Simulation summary

crystal; space group; case; functional; result
Pt-Cu-Sn compound Pt4CuSn; #12; (100) facet, 8.8 Å film; TASK; electron work function 4.82 eV
B6N3P2As; #156; neutral missing As atom, 48-atom cell; DFT-r2SCAN; mean density of states in a window of roughly ±0.4 eV centred on EF 0.075 states/eV per atom